r2SCAN+rVV10 gives the reaction Cu(CH3COO)2* → Cu(CH3COO)2(g) at the added Cu atom (originally bonded to 3 Cu) on Cu(111) carrying one adatom (simulation cell with a 1.37 nm² cross-section parallel to the surface) (remark: not checked against measurements) a desorption energy of the etch product of 2.70 eV.
DD-r2SCAN gives tellurium on the oxygen site (Te(O)) in α-quartz SiO2 (P3_221) (spin state with total moment 2 μB for defect charge +2 and 1 μB for defect charge +1, metastable form of the defect at charge +1) (remark: such barriers missed their lab check, and real ones can be far lower) a Marcus capture barrier (hole capture at charge +1) of 2.10 eV.
HSE06 on r2SCAN geometries predicts that an H atom (of a hydroxyl; nearest O at 0.999 and 1.59 Å; its O has Ga at 1.85 Å (which has 4 O), In at 2.13 Å (5 O)) at interstitial H (charge -1; as a hydroxyl; nearest metals Ga at 2.5 Å, Ga at 2.6 Å, Ga at 2.6 Å, In at 2.7 Å and Ga at 3.4 Å) in amorphous In-Ga-Zn oxide (In:Ga:Zn = 1:2:1) (remark: such values missed their lab check, which had only other elements; a learned potential made the glass; metals trap two of the electrons, and in HSE06 such forms are almost never as stable as charge +1; includes a lasting rearrangement of the glass) has a quadrupole coupling C_Q of ²H of 0.190 MHz and a field-gradient asymmetry η of 0.09.
PBEsol + Boltzmann transport with a constant mean free path predicts that tetragonal LaPd2Si2 (I4/mmm) (relaxed using the r2SCAN functional) (remark: the same calculation in r2SCAN missed its lab check) has an ordinary weak-field Hall coefficient at 295 K (negative if electron-like) (field along a) of 1.60 ×10⁻¹⁰ m³/C, an ordinary weak-field Hall coefficient at 295 K (negative if electron-like) (field along c) of -1.20 ×10⁻¹⁰ m³/C and an ordinary weak-field Hall coefficient at 295 K (negative if electron-like) (averaged over directions) of 0.670 ×10⁻¹⁰ m³/C.